clean Si$_{0.75}$Ge$_{0.25}$(001)-(2×1) with a$_{in}$-plane = a_Si (ε = −1.0%), reaction As (adatom) + Si (top layer) → As (top layer) + Si (adatom) (an adatom's exchange into the top layer), surface cell area 2.36 nm² | r2SCAN+rVV10 (remark: a bare dimer is flat rather than buckled in some state; one random arrangement of the alloy) | zero-point energy correction to the activation energy -0.03 eV | ΔZPE of reaction -0.01 eV
Co(CH$_2$CHCH$_2$)(CO)$_3$ on the Co/Si-terminated (100) surface of CoSi | rev-vdW-DF2 (remark: some starts fell apart, so it may be short-lived) | closest Co(ads)–Si(surf) contact 2.16 Å | shortest bond from adsorbate Co to surface Co 2.65 Å | closest C(ads)–Co(surf) contact 1.80 Å | closest C(ads)–Si(surf) contact 2.31 Å | closest O(ads)–Si(surf) contact 1.84 Å | maximum Co-C bond length within the adsorbate 2.27 Å
rock-salt ScSe (space group Fm-3m), r2SCAN structure | r2SCAN + SOC + Boltzmann transport with a constant mean free path (remark: the same calculation in r2SCAN missed its lab check; the lattice has imaginary phonons at 295 K in one or more functionals) | apparent Hall density at T = 295 K based on the magnitude of the average R$_H$ 3.14 ×10²² cm⁻³ | μ$_H$/λ at 295 K (mean free path λ in nm) 2.08 cm² V⁻¹ s⁻¹
bare Mo(110), reaction SiMe2(nBu)(NMe2) → C8H20NSi* + H* (by C-H scission; SiMe2(nBu)(NMe2) = butyl(dimethylamino)dimethylsilane), 1.12 nm² cell, gas at 10 Pa | transition-state theory on r2SCAN+rVV10 (remark: this method missed its lab check on sticking probabilities; assumes that the H is carried off; crowded by its periodic images) | log₁₀ of the net reaction rate per surface site (s⁻¹) at 150 °C, side reactions ignored 4.3 | log₁₀ of the net reaction rate per surface site (s⁻¹) at 250 °C, side reactions ignored 4.3 | log₁₀ of the net reaction rate per surface site (s⁻¹) at 350 °C, side reactions ignored 4.2 | log₁₀ of the net reaction rate per surface site (s⁻¹) at 450 °C, side reactions ignored 4.2